| compound | symmetry | case | theory | remark | result | expt. |
|---|---|---|---|---|---|---|
| BaMgS2 | R-3m | - | r2SCAN+D3(BJ) | - | theoretical band gap 2.34 eV | - |
| zinc-blende CdS | F-43m | - | DFT (r2SCAN) | - | a-axis length 5.872 angstrom; crystal density 4.740 g/cm³; ⟨d_NN⟩ 2.542 angstrom | a = 5.82 Å (cubic, X-ray diffraction), density 4.82 g/cm³ (cubic) |
| Ge3SnC4 | P3m1 | - | rev-vdW-DF2 | doubtful: the gap is so narrow that the bands may be crossed or inverted | theoretical lowest direct bandgap 0.310 eV | - |
| RbLiTa2O6 | Fm-3m | at 2.5 GPa | DFT (PBEsol) | - | theoretical band gap 2.20 eV | - |
| Fe7CoPtNi5 | P4mm | - | PET-OMat-S (machine-learned potential) | - | mean atomic volume 11.5 Å3/atom | - |
| FeCoZnSi | F-43m | at 6 GPa | DFT (PBE) | - | mean atomic volume 11.7 Å3/atom | - |
| CuCoAl2 | P4/mmm | - | DFT (PBE) | - | crystal density 5.860 g/cm³; ⟨d_NN⟩ 2.505 angstrom; a-axis length 2.893 angstrom; unit cell dimension c 5.974 angstrom; mean Cu-site bond distance (CN = 8) 2.592 angstrom | - |
| CaZrCd4Sb4 | P2/m | - | PET-OMAD-S (machine-learned potential) | doubtful: it relaxed to a cell whose proportions differ from the given one's by over 8% | E_f -0.23 eV/atom | - |
| PdHgP4 | Pc | - | DFT (PBEsol) | - | E_f -0.11 eV/atom | - |
| HgZnSe2 | P3m1 | +1.6% (10-10) biaxial strain | TPSS | - | elastic strain energy 1.954 meV per atom; average in-plane normal stress (+ tensile, − compressive) 1.227 GPa | - |
| Sr2ZrTiO6 | I4/m | - | DFT (PBE) | doubtful | electron effective mass m* 0.77 m0 | - |
| Nb2S5 | Pmmn | - | DFT-LDA | - | relative energy E_rel (reference: I4/mmm structure) -174.4 meV per atom | - |